yuanjiangite (AuSn) ((0001) plane strained biaxially by -1%) was studied in MVS, where its theoretical E_gap equals 0.00 eV. When unstrained AuSn (B8_1, P63/mmc) is measured, the band gap is 0 eV (a metal, no gap).
ordered Ta0.5Nb0.5 in P4/mmm was studied in MS1, where its theoretical E_gap equals 0.00 eV.
Within OFR2, Ta2Re2S5Te3 in P3m1 is found to have a theoretical E_gap of 0.00 eV.
delta-tantalum nitride (under 5 GPa) was studied in LAK, where its theoretical E_gap equals 0.00 eV. In the lab, TaN (NaCl type, Fm-3m) at ambient pressure shows a band gap of 0 eV (a metal, no gap).